When Sr2PtLi (space group Cm) is calculated with PBEsol, the density of states N(E) averaged over approximately E_F ± 0.4 eV is 0.581 states/eV per atom.
We ran r2SCAN+SOC on S at the Se position (S(Se)) (next to 3 Y) in La3Y2Se6 (space group C2/m) (on 1 of 18 sublattice sites) and found that its density of states N(E) averaged over approximately E_F ± 0.4 eV is 0.328 states/eV per atom.
When Y6PtIn2 (space group P-62m) is calculated with LDA, the density of states N(E) averaged over approximately E_F ± 0.4 eV is 1.385 states/eV per atom.
When Ba5Al5Si (space group P-6m2) is calculated with r2SCAN+D4+SOC (remark: doubtful), the density of states N(E) averaged over approximately E_F ± 0.4 eV is 0.391 states/eV per atom.
When ScNiLiAl (space group Imm2) is calculated with optB88-vdW, the density of states N(E) averaged over approximately E_F ± 0.4 eV is 0.786 states/eV per atom.
We ran r2SCAN on As at the P position (As(P)) in Ba8Pd3P (space group R-3m) (on 1 of 4 sublattice sites) and found that its density of states N(E) averaged over approximately E_F ± 0.4 eV is 0.749 states/eV per atom.
We ran r2SCAN+SOC on a neutral C interstitial (C(i)) in Hf6Al2N (space group Fm-3m) (supercell of 36 atoms) and found that its density of states N(E) averaged over approximately E_F ± 0.4 eV is 0.647 states/eV per atom.
When Zr2Ta2Se7S (space group P-3m1) (middle pair) is calculated with LDA, the density of states N(E) averaged over approximately E_F ± 0.4 eV is 0.391 states/eV per atom.
We ran HSE06 on a neutral Te vacancy (V(Te)) (site 2 of 2) in Y6Si2AsTe3 (space group P-1) (supercell of 36 atoms) and found that its density of states N(E) averaged over approximately E_F ± 0.4 eV is 0.247 states/eV per atom.
When a neutral H interstitial (H(i)) in Mg3Pd2Ag3 (space group P-62m) (supercell of 24 atoms) is calculated with LDA, the density of states N(E) averaged over approximately E_F ± 0.4 eV is 0.318 states/eV per atom.
When a neutral Bi vacancy (V(Bi)) in Ti4CoBi2 (space group C2/c) (supercell of 28 atoms) is calculated with HISS, the density of states N(E) averaged over approximately E_F ± 0.4 eV is 0.635 states/eV per atom.
When Ti2NbSn (space group P42/mmc) is calculated with HSEsol, the density of states N(E) averaged over approximately E_F ± 0.4 eV is 0.960 states/eV per atom.
We ran HSE06 on a neutral Sn vacancy (next to 5 Sb and 1 Te) in Sn4Sb3Te (space group Cmmm) (32-atom cell) and found that its density of states N(E) averaged over approximately E_F ± 0.4 eV is 0.423 states/eV per atom.
We ran HSE06 on a neutral Ge vacancy (V(Ge)) in Hf3Ge (space group P1) (supercell of 32 atoms) and found that its density of states N(E) averaged over approximately E_F ± 0.4 eV is 0.631 states/eV per atom.
We ran LDA on Cu3Au-type NbIr3 and found that its density of states N(E) averaged over approximately E_F ± 0.4 eV is 0.449 states/eV per atom.
When SrMg2Y (space group P4/mmm) is calculated with r2SCAN, the density of states N(E) averaged over approximately E_F ± 0.4 eV is 0.872 states/eV per atom.
We ran r2SCAN+D3(BJ) on a neutral Sn vacancy (site 1 of 4) in Sn4S3SeTe4 (space group P3m1) (36-atom cell) and found that its density of states N(E) averaged over approximately E_F ± 0.4 eV is 0.237 states/eV per atom.
When a neutral Hf vacancy (V(Hf)) in HfRh2Zn (space group P4/mmm) (supercell of 32 atoms) is calculated with r2SCAN+D3(BJ)+SOC, the density of states N(E) averaged over approximately E_F ± 0.4 eV is 0.309 states/eV per atom.
We ran HSE06 on La2Co2Si (space group R-3m) and found that its density of states N(E) averaged over approximately E_F ± 0.4 eV is 0.770 states/eV per atom.
When neutral Se on the Ta site (Se(Ta)) (next to 6 Se) in TaWSe3Te (space group P3m1) (supercell of 36 atoms) is calculated with HSE06 (remark: doubtful: the cells may differ in a second way, such as a distortion that only some of them made, so their differences needn't come from the stated change), the density of states N(E) averaged over approximately E_F ± 0.4 eV is 0.152 states/eV per atom.
We ran r2SCAN on TaW5Mo3 (space group P-1) and found that its density of states N(E) averaged over approximately E_F ± 0.4 eV is 0.414 states/eV per atom.
We ran OFR2 on neutral Te on the Hf site (Te(Hf)) in HfZrCTe (space group P-3m1) (supercell of 32 atoms) and found that its density of states N(E) averaged over approximately E_F ± 0.4 eV is 0.289 states/eV per atom.
We ran r2SCAN on Au substituting for Ga in D019 Fe3Ga (space group P63/mmc) (1 in 6) and found that its density of states N(E) averaged over approximately E_F ± 0.4 eV is 0.658 states/eV per atom, its spin polarization near E_F is -49.85 %, its total spin magnetic moment of the cell is 46.51 μ_B and its largest atomic spin magnetic moment is 2.773 μ_B.
When Ge at the Al position (Ge(Al)) (site 3 of 3) in SrAl12 (space group C2/m) (on 1 of 24 sublattice sites) is calculated with PBEsol, the density of states N(E) averaged over approximately E_F ± 0.4 eV is 0.422 states/eV per atom.